Simulation summary

With Boltzmann equation in r2SCAN, we obtain for Gd2Ti2O5S2 (I4/mmm) (remark: without scattering by spins) a ratio of the best direction's lattice thermal conductivity to the worst's at 300 K by the Boltzmann equation in r2SCAN of 2.78, a lattice thermal conductivity in r2SCAN at 300 K in the worst direction of 2.98 W/(m K) and a mean lattice thermal conductivity at 300 K by the Boltzmann equation in r2SCAN of 6.51 W/(m K).
Calculations on AlZn$_{2}$CuTe$_{4}$ (I$\bar{4}$2m, #121) with Boltzmann equation in r2SCAN yield a ratio of the best direction's lattice thermal conductivity to the worst's at 300 K by the Boltzmann equation in r2SCAN of 1.01, a lattice thermal conductivity in its worst direction at 300 K by the Boltzmann equation in r2SCAN of 11.22 W/(m K), a mean width of the phonons, as a share of their frequency, in r2SCAN at 300 K of 1.0 % and a mean lattice thermal conductivity at 300 K by the Boltzmann equation in r2SCAN of 11.30 W/(m K).
With Boltzmann equation in r2SCAN, we obtain for stannite-type HgCu$_{2}$GeTe$_{4}$ (remark: without scattering by electrons) a ratio of the best direction's lattice thermal conductivity to the worst's at 300 K by the Boltzmann equation in r2SCAN of 1.25, a lattice thermal conductivity in its worst direction at 300 K by the Boltzmann equation in r2SCAN of 2.21 W/(m K) and a mean lattice thermal conductivity at 300 K by the Boltzmann equation in r2SCAN of 2.57 W/(m K).
Calculations on orthorhombic FeHoO$_{3}$ with Boltzmann equation in r2SCAN (remark: without scattering by spins) yield a ratio of the best direction's lattice thermal conductivity to the worst's at 300 K by the Boltzmann equation in r2SCAN of 1.11, a lattice thermal conductivity in its worst direction at 300 K by the Boltzmann equation in r2SCAN of 4.59 W/(m K), a mean lattice thermal conductivity at 300 K by the Boltzmann equation in r2SCAN of 4.86 W/(m K) and a mean lattice thermal conductivity in r2SCAN at 300 K in grains of 20 nm of 2.37 W/(m K).